Q: What does DFT-r2SCAN give for Sm6RuO12 in No. 148 (remark: 4f levels left out)?
A: The energy above hull (E_hull) is 31 meV per atom, the mass per unit volume is 7.24 g/cm3 and the M_tot (excl. 4f) is 2 μB per formula unit.

Q: What does DFT-r2SCAN give for ZrNiRhIr in No. 47?
A: The magnetic moment on the zirconium atom is -0.05 Bohr magnetons, the magnetic moment on the nickel atom is 0.39 Bohr magnetons, the magnetic moment on the rhodium atom is 0.20 Bohr magnetons and the magnetic moment on the iridium atom is 0.13 Bohr magnetons.

Task: estimate the DFT-r2SCAN result for LiGdOSe in No. 129.
Answer: electron band mass 1.40 m_e

Q: What does DFT-r2SCAN give for ErFeB4 in No. 55?
A: The formation energy from the elements is -0.63 eV per atom.